With LDA, we obtain for Zr2Sn2S7Se (space group P3m1) (remark: doubtful: it includes the strain energy of another functional's geometry) a formation energy of -1.08 eV/atom.
Calculations on LaPtIn (space group P-62m) with r2SCAN+SOC (remark: doubtful: it includes the strain energy of another functional's geometry) yield a formation energy of -1.08 eV/atom.
Calculations on ordered Mg0.5Cd0.5Se0.75S0.25 (space group Cm, no. 8) with PBE+D3(BJ) (remark: doubtful: it includes the strain energy of another functional's geometry) yield a formation energy of -0.92 eV/atom.
With r2SCAN+D3(BJ)-ATM+SOC, we obtain for a sheet of MoW2S6 (space group Cm, no. 8) (layer number N = 1) (remark: doubtful: it includes the strain energy of another functional's geometry) a formation energy of -0.94 eV/atom.
Calculations on NaTlGa2Te4 (space group I422) with WC yield a formation energy of -0.46 eV/atom.
Calculations on ordered K1.5Na0.5Ag4S3 (space group Cm, no. 8) with r2SCAN yield a formation energy of -0.58 eV/atom.
With SevenNet-l3i5 (machine-learned potential), we obtain for Cs3OI (space group P63/mmc, no. 194) a formation energy of -1.31 eV/atom.
Calculations on WPt3 (space group I4/mmm) with PBE yield a formation energy of -0.25 eV/atom.